Relaxed structures from a DFT study of Al on Sc's site next to N on O's site in Sc2O3 (Ia-3)

They can include metastable forms, forms that only their symmetry keeps from distorting, and reference structures, such as a clean host or a free molecule. Many lattices were held, and may come from another functional. Learned potentials proposed many of the starting structures, and made any amorphous part.

A supercell with the defect (1 Al, 1 N, 47 O and 31 Sc atoms, charge +4, net moment 1 μB), relaxed in r2SCAN:
80
Lattice="0 9.8337 0 0 0 -9.8337 -9.8337 0 0" pbc="T T T"
Sc -2.447 2.172 -9.807
Sc -0.007 4.892 -9.826
Sc -4.9 4.982 -9.816
Sc -7.422 7.726 -9.803
Sc -4.806 0.038 -9.745
Sc -7.249 2.935 -9.735
Sc -0.187 9.726 -9.711
O -6.382 1.291 -8.948
O -3.541 3.65 -8.887
O -8.441 6.214 -8.923
O -1.463 8.524 -8.866
O -5.898 8.458 -8.611
O -0.948 1.377 -8.541
O -8.871 3.522 -8.539
O -1.279 5.834 -8.465
O -3.967 6.336 -8.548
O -3.649 0.986 -8.394
O -6.194 4.021 -8.423
O -8.603 8.89 -8.444
Sc -4.92 2.494 -7.683
Sc -0.022 7.324 -7.709
Sc -2.159 0.008 -7.351
Sc -7.745 4.934 -7.355
Sc -2.809 4.927 -7.376
Sc -7.064 9.832 -7.362
Sc -0.012 2.467 -7.036
Sc -4.949 7.353 -7.047
O -8.576 0.943 -6.278
O -1.29 3.968 -6.33
O -6.23 5.853 -6.311
O -3.652 8.877 -6.334
O -3.989 3.525 -6.213
O -8.904 6.299 -6.209
O -0.988 8.419 -6.23
O -5.899 1.396 -6.144
O -1.429 1.28 -5.875
O -3.561 6.2 -5.863
O -6.318 8.547 -5.861
O -8.44 3.611 -5.835
Sc -2.493 2.809 -4.956
Sc -0.014 4.915 -4.956
Sc -4.84 9.792 -4.991
Sc -0.104 9.792 -5.048
Sc -7.421 2.134 -4.93
Sc -4.939 4.9 -4.942
Sc -7.365 7.004 -4.924
Sc -2.486 7.689 -4.935
O -3.543 1.305 -3.97
O -1.406 6.196 -3.991
O -8.523 8.499 -4.027
O -6.285 3.528 -3.926
O -0.972 3.535 -3.677
O -5.864 6.265 -3.641
O -3.951 8.441 -3.65
O -8.892 1.299 -3.495
O -3.617 4.008 -3.542
O -8.561 5.813 -3.511
O -1.267 8.898 -3.519
O -6.044 0.77 -3.28
Sc -0.075 7.263 -2.849
Sc -4.791 2.564 -2.736
Al -8.463 9.633 -2.711
Sc -2.787 0.001 -2.467
Sc -7.024 4.895 -2.467
Sc -2.132 4.939 -2.477
N -6.706 0.199 -2.279
Sc -0.139 2.57 -2.21
Sc -4.835 7.304 -2.181
O -6.054 9.112 -1.578
O -1.146 0.961 -1.387
O -8.519 3.75 -1.387
O -3.617 5.859 -1.404
O -3.897 1.412 -1.252
O -5.809 3.599 -1.255
O -0.908 6.314 -1.286
O -8.894 8.658 -1.331
O -1.421 3.664 -0.971
O -6.306 6.321 -0.983
O -3.536 8.544 -0.944
Sc -2.475 7.005 -0.006

A supercell with the defect (1 Al, 1 N, 47 O and 31 Sc atoms, charge +4, net moment 1 μB), relaxed in HSE06:
80
Lattice="0 9.8337 0 0 0 -9.8337 -9.8337 0 0" pbc="T T T"
Sc -2.446 2.175 -9.805
Sc -0.009 4.895 -9.825
Sc -4.898 4.984 -9.815
Sc -7.423 7.723 -9.798
Sc -4.805 0.044 -9.747
Sc -7.245 2.946 -9.731
Sc -0.193 9.722 -9.713
O -6.381 1.298 -8.949
O -3.541 3.651 -8.882
O -8.443 6.215 -8.92
O -1.464 8.522 -8.861
O -5.899 8.465 -8.612
O -0.95 1.373 -8.543
O -8.867 3.527 -8.539
O -1.278 5.838 -8.466
O -3.965 6.335 -8.549
O -8.602 8.889 -8.451
O -3.65 0.989 -8.395
O -6.191 4.024 -8.422
Sc -4.917 2.496 -7.68
Sc -0.023 7.325 -7.706
Sc -7.064 0.001 -7.363
Sc -2.164 0.007 -7.352
Sc -7.743 4.935 -7.353
Sc -2.807 4.928 -7.375
Sc -0.013 2.467 -7.04
Sc -4.948 7.355 -7.048
O -8.576 0.947 -6.275
O -1.29 3.964 -6.328
O -6.23 5.856 -6.306
O -3.654 8.876 -6.329
O -3.986 3.528 -6.211
O -8.902 6.296 -6.21
O -0.992 8.422 -6.23
O -5.902 1.393 -6.144
O -1.429 1.281 -5.881
O -3.562 6.202 -5.867
O -6.317 8.548 -5.864
O -8.442 3.61 -5.838
Sc -0.108 9.794 -5.05
Sc -2.492 2.809 -4.955
Sc -0.015 4.913 -4.956
Sc -4.841 9.791 -4.989
Sc -7.422 2.139 -4.935
Sc -4.936 4.901 -4.94
Sc -7.365 7.002 -4.926
Sc -2.487 7.687 -4.935
O -3.545 1.306 -3.966
O -1.407 6.194 -3.989
O -8.54 8.49 -4.036
O -6.284 3.523 -3.922
O -0.975 3.536 -3.675
O -5.866 6.261 -3.639
O -3.948 8.442 -3.65
O -8.89 1.296 -3.491
O -3.618 4.006 -3.541
O -8.561 5.81 -3.513
O -1.267 8.897 -3.52
O -6.036 0.769 -3.26
Sc -0.079 7.258 -2.854
Sc -4.79 2.564 -2.731
Al -8.471 9.623 -2.719
Sc -2.787 0.002 -2.468
Sc -7.024 4.895 -2.469
Sc -2.135 4.939 -2.476
N -6.706 0.155 -2.314
Sc -0.14 2.571 -2.209
Sc -4.836 7.305 -2.181
O -6.05 9.124 -1.575
O -1.141 0.965 -1.383
O -8.516 3.741 -1.384
O -3.618 5.865 -1.403
O -5.81 3.606 -1.253
O -0.911 6.312 -1.288
O -8.897 8.655 -1.333
O -3.89 1.416 -1.25
O -1.418 3.664 -0.974
O -6.307 6.327 -0.986
O -3.536 8.547 -0.948
Sc -2.476 7.007 -0.005

A supercell with the defect (1 Al, 1 N, 47 O and 31 Sc atoms, charge +4, net moment 1 μB), relaxed in PBEsol:
80
Lattice="0 9.8337 0 0 0 -9.8337 -9.8337 0 0" pbc="T T T"
Sc -2.444 2.169 -9.807
Sc -0.007 4.893 -9.827
Sc -4.901 4.982 -9.815
Sc -7.425 7.729 -9.799
Sc -4.802 0.041 -9.743
Sc -7.246 2.939 -9.73
Sc -0.191 9.719 -9.708
O -6.369 1.299 -8.939
O -3.543 3.649 -8.883
O -8.444 6.216 -8.92
O -1.464 8.52 -8.86
O -5.899 8.461 -8.611
O -0.951 1.372 -8.541
O -8.868 3.529 -8.537
O -1.279 5.834 -8.467
O -3.964 6.332 -8.548
O -3.647 0.988 -8.395
O -6.192 4.025 -8.424
O -8.603 8.888 -8.445
Sc -4.918 2.495 -7.686
Sc -0.022 7.322 -7.713
Sc -7.057 -0.001 -7.361
Sc -2.157 0.009 -7.35
Sc -7.75 4.935 -7.354
Sc -2.813 4.927 -7.376
Sc -0.013 2.467 -7.035
Sc -4.95 7.352 -7.042
O -8.576 0.947 -6.282
O -1.292 3.964 -6.326
O -6.23 5.854 -6.307
O -3.653 8.874 -6.329
O -3.988 3.529 -6.212
O -8.905 6.295 -6.211
O -0.993 8.421 -6.231
O -5.901 1.393 -6.141
O -1.429 1.281 -5.88
O -3.563 6.202 -5.866
O -6.312 8.546 -5.865
O -8.443 3.611 -5.838
Sc -0.105 9.793 -5.055
Sc -2.494 2.814 -4.955
Sc -0.016 4.913 -4.958
Sc -4.839 9.791 -4.991
Sc -7.424 2.133 -4.934
Sc -4.94 4.902 -4.941
Sc -7.367 6.998 -4.924
Sc -2.486 7.693 -4.934
O -3.545 1.306 -3.966
O -1.406 6.195 -3.993
O -8.533 8.49 -4.039
O -6.283 3.529 -3.922
O -0.98 3.541 -3.675
O -5.865 6.263 -3.64
O -3.944 8.445 -3.648
O -8.899 1.311 -3.511
O -3.62 4.009 -3.543
O -8.56 5.807 -3.519
O -1.262 8.899 -3.521
O -6.043 0.772 -3.276
Sc -0.076 7.256 -2.857
Sc -4.789 2.566 -2.737
Al -8.483 9.635 -2.71
Sc -2.789 0.001 -2.469
Sc -7.02 4.895 -2.467
Sc -2.129 4.94 -2.476
N -6.712 0.187 -2.288
Sc -0.138 2.577 -2.209
Sc -4.833 7.304 -2.175
O -6.056 9.115 -1.57
O -1.137 0.964 -1.387
O -8.519 3.753 -1.382
O -3.618 5.861 -1.401
O -3.89 1.41 -1.25
O -5.81 3.601 -1.252
O -0.914 6.307 -1.289
O -8.903 8.641 -1.323
O -1.42 3.665 -0.972
O -6.303 6.322 -0.985
O -3.536 8.544 -0.946
Sc -2.476 6.999 -0.006

A supercell with the defect (1 Al, 1 N, 47 O and 31 Sc atoms, charge +4, net moment 1 μB), relaxed in RPBE:
80
Lattice="0 9.8337 0 0 0 -9.8337 -9.8337 0 0" pbc="T T T"
Sc -2.447 2.175 -9.806
Sc -0.002 4.889 -9.83
Sc -4.907 4.98 -9.817
Sc -7.423 7.729 -9.809
Sc -4.805 0.034 -9.744
Sc -7.255 2.916 -9.745
Sc -0.182 9.731 -9.707
O -6.401 1.272 -8.959
O -3.538 3.652 -8.891
O -8.431 6.207 -8.931
O -1.471 8.528 -8.869
O -3.969 6.341 -8.554
O -5.89 8.443 -8.616
O -0.946 1.388 -8.545
O -8.875 3.507 -8.549
O -1.273 5.827 -8.46
O -3.656 0.982 -8.385
O -6.197 4.014 -8.423
O -8.602 8.892 -8.437
Sc -4.926 2.492 -7.683
Sc -0.019 7.321 -7.713
Sc -2.159 0.008 -7.35
Sc -7.746 4.93 -7.36
Sc -2.808 4.926 -7.379
Sc -7.062 9.828 -7.363
Sc -0.009 2.467 -7.036
Sc -4.95 7.35 -7.049
O -8.575 0.94 -6.289
O -1.286 3.97 -6.339
O -6.225 5.845 -6.322
O -3.657 8.877 -6.341
O -3.993 3.516 -6.212
O -8.904 6.309 -6.208
O -0.983 8.41 -6.228
O -5.895 1.4 -6.139
O -1.434 1.275 -5.87
O -3.55 6.195 -5.861
O -6.322 8.547 -5.861
O -8.43 3.615 -5.834
Sc -0.095 9.789 -5.051
Sc -2.493 2.808 -4.958
Sc -0.013 4.917 -4.959
Sc -4.842 9.788 -4.99
Sc -7.422 2.131 -4.926
Sc -4.941 4.898 -4.944
Sc -7.361 7.005 -4.923
Sc -2.482 7.687 -4.936
O -3.538 1.3 -3.97
O -1.407 6.197 -3.994
O -8.495 8.509 -4.023
O -6.291 3.532 -3.928
O -0.973 3.531 -3.684
O -3.945 8.435 -3.651
O -5.858 6.272 -3.647
O -8.898 1.32 -3.507
O -3.621 4.013 -3.537
O -8.562 5.804 -3.505
O -1.249 8.905 -3.509
O -6.069 0.772 -3.283
Sc -0.064 7.265 -2.847
Sc -4.791 2.563 -2.738
Al -8.477 9.652 -2.695
Sc -2.779 0.002 -2.466
Sc -7.024 4.892 -2.466
Sc -2.13 4.943 -2.479
N -6.715 0.254 -2.227
Sc -0.138 2.573 -2.211
Sc -4.837 7.306 -2.183
O -6.083 9.101 -1.573
O -1.127 0.956 -1.396
O -8.516 3.745 -1.397
O -3.622 5.856 -1.412
O -5.805 3.585 -1.252
O -0.9 6.323 -1.281
O -8.902 8.646 -1.321
O -3.895 1.415 -1.25
O -1.429 3.669 -0.97
O -6.317 6.315 -0.988
O -3.53 8.548 -0.945
Sc -2.474 7.003 -0.009
